Computed values

GaZn3Pt4Sr2 (#115), neutral platinum monovacancy (site 1 of 3), 30-atom cell, from the pure elements by DFT-HSE06 (remark: doubtful: it includes the strain energy of another functional's geometry) => defect formation energy 1.6 eV
PdPtTi2 (#65), neutral oxygen at an interstitial site, 32-atom cell, from the pure elements by DFT (LDA) (remark: doubtful: it includes the strain energy of another functional's geometry) => defect formation energy -4.3 eV
InSrB2O6 (#148), neutral oxygen interstitial, 40-atom cell by HISS => density of states within about 0.4 eV of the Fermi level 0.326 states/eV per atom
Ti2Ta (P6/mmm), (10-11) surface, 11.3 Å film by DFT-r2SCAN (remark: doubtful: the cells may differ in a second way, such as a distortion that only some of them made, so their differences needn't come from the stated change) => density of states within about 0.2 eV of the Fermi level 1.777 states/eV per atom
Zr4C2SbAs (P-6m2), Zn substituting for As, 1 in 4 by DFT-r2SCAN => lattice constant a 3.440 Å, lattice constant c 13.48 Å, mean distance from the doped site to its 6 nearest neighbours 2.825 Å, change in volume per atom 0.060 %
Mo3NbS4Se4 (#25), neutral antisite selenium on the molybdenum sublattice (site 1 of 3), 24-atom cell, from the pure elements by r²SCAN+D3(BJ) => defect formation energy 5.7 eV
PtSn2S4Se2, neutral selenium monovacancy (next to 1 Pt and 2 Sn) in a sheet, 27-atom cell by SCAN+rVV10 (remark: doubtful) => electron affinity 4.9 eV
AlAgSr2(010) slab (#11), 9.3 Å film by DFT-HSE06 => computed band gap 0.0 eV